First-principles data

At the rSCAN level, MgSiN$_{2}$ [R3m, no. 160] (under biaxial strain of +1.5% in the (0001) plane) shows an energy relative to the unstrained cell of 6.035 meV/atom and a mean in-plane stress, positive in tension of 5.969 GPa.
At the PET-OMAD-S (machine-learned potential) level, Sc5In2N7 [Immm] (-0.8% uniaxial strain along [100]) shows an energy relative to the unstrained cell of 0.823 meV/atom and a uniaxial stress, positive in tension of -2.844 GPa.
At the LDA level, Ni$_{3}$Sn$_{2}$Bi$_{2}$ [Cm, no. 8] (under biaxial strain of -2% in the (010) plane) shows an energy relative to the unstrained cell of 7.378 meV/atom and a mean in-plane stress, positive in tension of -3.403 GPa.
According to PBEsol, chalcopyrite CuInSe$_{2}$ [I$\bar{4}$2d, no. 122] (-1% [001] uniaxial strain) has an energy relative to the unstrained cell of 0.289 meV/atom and a uniaxial stress, positive in tension of -0.364 GPa.